Crystal & Symmetry & System & Functional & Result \\
\hline
Co$_{3}$Mo & No. 221 & - & optB86b-vdW & computed band gap 0.00 eV \\
CaRb$_{2}$Cl$_{2}$I$_{2}$ & No. 139 & pressure: 1.5 GPa & B3LYP & computed band gap 5.72 eV \\
NbCuNa$_{2}$S$_{4}$ & No. 121 & - & evGW0@r²SCAN & computed smallest direct gap 2.264 eV \\
V$_{2}$TiC$_{2}$ & No. 71 & - & r²SCAN+SOC & volume 11.1 Å³/atom \\
TiSiO$_{4}$ & No. 65 & - & PBEsol & bulk modulus 256 GPa \\
GaSc$_{5}$N$_{6}$ & No. 10 & - & HSE06 & formation energy -1.73 eV/atom \\
TiMoS3Se & Cm & on the lattice of TiZrS3Se & HSE06 & computed band gap 0.00 eV \\
KTlI2 & R3m & - & HSE06 & computed band gap 3.61 eV \\